DFT results

orthorhombic Ta1 W3 in Immm
functional: rMS-RPBEl
remark: doubtful: it includes the strain energy of another functional's geometry
ΔH_f: -0.09 eV atom⁻¹